Computed values

InSnSb2 (Cmmm), on the lattice of AuSnSb2 by HISS (remark: doubtful) → mean Fermi velocity 9.702 10⁵ m/s
Ir2ZnAl (P4/mmm) by r2SCAN+SOC (remark: doubtful) → mean Fermi velocity 8.640 10⁵ m/s
Pt$_{2}$AuAl (P4/mmm) by optPBE-vdW (remark: doubtful) → mean Fermi velocity 4.535 10⁵ m/s
LaCu (R-3m) by HSE06 (remark: doubtful) → mean Fermi velocity 2.887 10⁵ m/s